We ran HSE on H interstitial near the amorphous La<sub>2</sub>O<sub>3</sub>/amorphous SiO<sub>2</sub> interface (d = 3.1 Å from interface 1 into a-La<sub>2</sub>O<sub>3</sub>, first shell: 1 La / 1 O (charge +1), 3 La (charge -1)) (remark: one site in one model; the H stays a proton, with its electrons on the stack's own atoms; this method missed its lab check) and found that its one third of the trace of the 139La hyperfine tensor A, atom with the most spin, charge state 0 is 345.0 MHz.